DFT-PBE predicts that BiSbTe3 (C2) has an average volume per atom of 36 Å3/atom.